According to r2SCAN ΔSCF on r2SCAN+rVV10 geometries, a surface Al atom (bonded to 3 O, and to Cl of the adsorbate; 0.1 Å below the adsorbate-free surface's top heavy atom) beside reacted SiMe3Cl (split into C3H9Si (on O) and Cl (on Al)) on clean amorphous Al2O3 (adsorption density 0.90 nm⁻²) (remark: its lab check passed, but had no case like this; one small patch, and a learned potential made the glass; other products may be lower) has an Al 2p3/2 chemical shift referenced to the substrate's own Al 2p3/2 line of 0.02 eV, an initial-state contribution to the Al 2p3/2 core-level shift relative to the substrate peak of -0.11 eV and a final-state term of ΔEB(Al 2p3/2) relative to the substrate peak of 0.13 eV.